Computed values

According to r2SCAN with HSE06's shift, SiKOx glass (Si:K = 74:26) (remark: a learned potential made the glass) has a theoretical Tauc optical gap of 6.34 eV and a n(633 nm) of 1.478.
At the r2SCAN with HSE06's shift level, Ge–Si–Se glass (21 at.% Ge, 39 at.% Si and 40 at.% Se) (remark: a learned potential made the glass; this method failed a lab check: Tauc gap, between like materials) shows a theoretical Tauc optical gap of 1.32 eV.
According to r2SCAN with HSE06's shift, Ga–Ge–Te–Se glass (25 at.% Ga, 40 at.% Ge, 5 at.% Te and 30 at.% Se) (remark: a learned potential made the glass; this method failed a lab check: Tauc gap, between like materials) has a theoretical Tauc optical gap of 0.940 eV.
According to r2SCAN with HSE06's shift, Si-Y-Al-O-N glass (cation ratio Si:Y:Al = 56:30:14, N/(N+O) = 0.18) (remark: a learned potential made the glass) has a theoretical Tauc optical gap of 5.22 eV and a n(633 nm) of 1.776.
At the r2SCAN with HSE06's shift level, amorphous Si86Mg14 oxynitride with 20% N (remark: a learned potential made the glass) shows a theoretical Tauc optical gap of 5.93 eV and a n(633 nm) of 1.612.
At the r2SCAN with HSE06's shift level, amorphous Ta77Ti23 oxide (remark: a learned potential made the glass) shows a theoretical Tauc optical gap of 4.30 eV and a n(633 nm) of 2.161.
At the r2SCAN with HSE06's shift level, TiLaHfOx glass (Ti:La:Hf = 47:33:20) (remark: a learned potential made the glass) shows a theoretical Tauc optical gap of 4.52 eV and a n(633 nm) of 2.157.
At the r2SCAN with HSE06's shift level, boron yttrium aluminum oxide glass (Y/(B+Y+Al) = 0.27, Al/(B+Y+Al) = 0.08) (remark: a learned potential made the glass) shows a theoretical Tauc optical gap of 6.70 eV and a n(633 nm) of 1.685.
According to r2SCAN with HSE06's shift, silicon phosphorus oxide glass (P/(Si+P) = 0.05) (remark: a learned potential made the glass) has a theoretical Tauc optical gap of 7.59 eV and a n(633 nm) of 1.464.
At the r2SCAN with HSE06's shift level, SiTaHfZrOx glass (Si:Ta:Hf:Zr = 66:24:5:5) (remark: a learned potential made the glass) shows a theoretical Tauc optical gap of 5.27 eV and a n(633 nm) of 1.667.
At the r2SCAN with HSE06's shift level, ZnWSiGeOx glass (Zn:W:Si:Ge = 50:20:19:11) (remark: a learned potential made the glass) shows a theoretical Tauc optical gap of 4.44 eV and a n(633 nm) of 1.826.
According to r2SCAN with HSE06's shift, HfTaZrOx glass (Hf:Ta:Zr = 37:34:29) (remark: a learned potential made the glass) has a theoretical Tauc optical gap of 4.91 eV and a n(633 nm) of 2.115.